Calculated properties

α-cristobalite SiO2(101) surface with 4.9 single silanol groups/nm², reaction O-GaEt2* + H2 → O-GaHEt* + C2H6 (co-reactant's ligand exchange; following O-H* + GaEt3 → O-GaEt2* + C2H6; the grafted Ga is bonded to one O and one OH of the surface), 1.63 nm² cell by r2SCAN+rVV10 (remark: this method missed its lab check on barriers) => activation barrier (from the adsorbed state) 1.83 eV, transition-state energy (relative to the separated reactants) 1.75 eV, reverse barrier (from the adsorbed products) 2.39 eV, overall barrier (largest rise from any state to a later one, desorption included) 1.83 eV